Computed values

[r2SCAN] Ca2Pt4ZnSn3 in C222, #21, Cd on the Sn site (4-fold site), 1 out of 9: substitutional energy = 0.66 eV
[HSE06] ordered Cs0.5Rb0.5NaS in P4mm, #99, neutral missing S atom (site 1 of 2), 48 atoms/cell: calculated max. energy gap near EF = 2.125 eV, calculated energy separation between the highest filled and lowest empty states = 1.502 eV